Computed values

At the r2SCAN meta-GGA level, the (010) face of In3B2PAs4 (Imm2, orthorhombic) (7.6 Å thick layer) shows a work function of 4.6 eV.
According to HSE06 hybrid DFT, substitutional Ag on the Ni site in Ni2Ti3Si4 (C2/m, monoclinic) (1 of 8 replaced) has a substitution energy of 2.7 eV.
According to HSE06 hybrid DFT, a neutral Y vacancy in Y4Si3 (I-43d, cubic) (Si-rich case, periodic cell with 28 atoms) (remark: doubtful: it includes the strain energy of another functional's geometry) has a formation energy of 2.9 eV.
According to HSE06 hybrid DFT, a neutral S vacancy (site 3 of 4) in Bi5S7 (C2/m) (36-atom cell, S-rich) (remark: doubtful: it includes the strain energy of another functional's geometry) has a formation energy of 0.7 eV.
At the MACE-MPA-0 (machine-learned potential) level, substitutional Si on the Au site in L10 CuAu (P4/mmm, tetragonal) (1 of 16 replaced) shows a substitution energy of 0.4 eV.
According to r2SCAN meta-GGA, an isolated sheet of TaPdF6 has a lattice constant a of 5.011 Å, a lattice constant b of 5.840 Å and a height between the outermost atoms of 3.085 Å.
According to PET-OMat-S (machine-learned potential), a neutral P interstitial in In2Ga4P3As3 (P-4m2) (24-atom cell, from the pure elements) has a formation energy of 2.5 eV.
At the DFT (PBEsol) level, MgSrH4 (Cmc2_1, orthorhombic) shows a calculated smallest direct gap of 2.953 eV.
At the HSE06@PBE level, the (010) face of Ga3InP2As2 (Cm, monoclinic) (8.0 Å thick layer) shows an ionization energy of 5.5 eV.
At the DFT (PBEsol) level, La2Y2BiSb (Imma) shows a volume of 31 Å³/atom.
At the SG4 level, the (010) face of Sn2BaTe3 (P-1, triclinic) (7.0 Å thick layer) (remark: doubtful: it includes the strain energy of another functional's geometry) shows a surface energy of 0.5 J/m2.
At the DFT-LDA level, substitutional Fe on the vanadium site (site 1 of 2) in Ga2RuV5 (P-4m2, tetragonal) (1 of 20 replaced) shows a density of states within about 0.4 eV of the Fermi level of 0.943 states/eV per atom.
At the r2SCAN meta-GGA level, an isolated sheet of PtHf2S3Se3 shows an electron affinity of 4.8 eV.
According to r2SCAN+SOC, the (110) face of ordered YGa0.2Al0.8 (P4/mmm, tetragonal) (5.0 Å thick layer) has a work function of 3.1 eV.
At the HSE06 hybrid DFT level, NbTaTi4Cr2N8 (C2/m, monoclinic) shows a calculated band gap of 0.0 eV.
At the r2SCAN meta-GGA level, Al substituting for Ge (site 1 of 11) in SnGe11 (Pm) (1 in 44) shows a density of states within about 0.4 eV of the Fermi level of 0.105 states/eV per atom.
According to HISS, substitutional N on the C site (next to 6 Hf) in Ta4Hf2C5 (C2/m, monoclinic) (1 of 15 replaced) has a density of states within about 0.4 eV of the Fermi level of 0.208 states/eV per atom.
At the HISS level, the (100) face of Fe4ScP2 (P4_2/mnm, tetragonal) (10.2 Å thick layer) shows a calculated band gap of 0.0 eV.
At the r2SCAN meta-GGA level, Al2BPAs2 (P3m1) shows a volume of 19 Å³/atom.
According to DFT (PBEsol), AgCuIn2S4 (I-42m) has a formation energy of -0.5 eV/atom.
At the DFT-LDA level, CdHf5Si4 (P1, triclinic) (two dopants in close proximity) shows a density of states within about 0.4 eV of the Fermi level of 0.515 states/eV per atom.
At the vdW-DF-cx level, MgSiPAs (I2_12_12_1, orthorhombic) shows a calculated widest gap near the Fermi level of 1.299 eV and a calculated gap between filled and empty levels of 1.299 eV.
According to r2SCAN meta-GGA, substitutional Cs on the Ba site (next to 8 Ba, 4 Ca and 2 Sr) in ordered Ba0.5Sr0.25Ca0.25 (P4mm, tetragonal) (1 of 16 replaced) has a lattice constant a of 4.990 Å, a lattice constant c of 9.315 Å, a mean distance from the doped site to its 14 nearest neighbours of 4.596 Å and a change in volume per atom of 1.365 %.
According to HSE06 hybrid DFT, VMo6 (R-3m) (remark: doubtful: it includes the strain energy of another functional's geometry) has a formation energy of -0.1 eV/atom.